Simulation summary

- dry ice (carbon dioxide): HSE06+D3 calculated band gap 8.6 eV
- Rh3IrAl4 (space group P4/mmm, No. 123), -2% biaxial strain in the (110) plane: hybrid DFT (HSE06) calculated band gap 0.0 eV
- PbFCl-type CaFCl, -2.4% biaxial strain in the (001) plane: DFT-PBEsol calculated band gap 5.5 eV
- CdGa4As4Se (space group R3m, No. 160), +3% uniaxial strain along [11-20]: hybrid DFT (HSE06) calculated band gap 1.0 eV